In3Ga3AlSb7 in R3m, No. 160 by PBEsol → G_VRH 24.35 GPa, aggregate Young's modulus Y (VRH) 62.30 GPa, second-order elastic constant C11 82.15 GPa, second-order elastic constant C12 31.14 GPa, second-order elastic constant C13 26.49 GPa, second-order elastic constant C33 91.11 GPa
MgCdSnSeS2 in Cm, No. 8 by AM05 (remark: doubtful: it includes the strain energy of another functional's geometry) → MgCdSnS3–MgCdSnSe3 mixing energy (P3m1 endmembers as reference) 5.883 meV per atom
C2BrNO in P-1, No. 2 by SG4 → electron effective mass m* 4.81 m₀
AgNi2In in P63/mmc, No. 194, cell parameters taken from MgNi2In by HSE06 → D(E) averaged from about 0.2 eV below to about 0.2 eV above E_F 0.363 states/eV per atom
IrTiCu6 in P4/mmm by r²SCAN+SOC → average volume per atom 13 Å^3/atom
Mg2PdNi in P4/mmm by RPA@r²SCAN → formation energy from the elements -0.4 eV/atom
YCu4Ag in F-43m by HSE06 → compression modulus 100 GPa
B82-Zr2Al in P63/mmc, No. 194 by PBEsol → average volume per atom 20 Å^3/atom
Na4InI5 in Immm, No. 71 by r2SCAN → calculated E_gap 2.7 eV
GdFe2Si2 in I4/mmm by PET-OMat-S (machine-learned potential) → highest Γ-point phonon frequency of the simulation cell 408.1 cm^-1
Ag2LiAsTe4 in I-4 by PET-OMAD-S (machine-learned potential) → second-order elastic constant C44 10.09 GPa, highest Γ-point phonon frequency of the simulation cell 351.2 cm^-1, ν_VRH 0.388, v_L (polycrystal) 2.858 km s⁻¹, transverse sound velocity v_t of the polycrystalline aggregate 1.221 km s⁻¹, Debye temperature (elastic) 132.3 K
ordered Sc0.5Ga0.5N in P2/m, No. 10, under biaxial strain of -2.4% in the (100) plane by PBEsol → energy relative to the unstrained structure 17.66 meV per atom, direction-averaged in-plane stress σ_ip (positive for tension) -11.87 GPa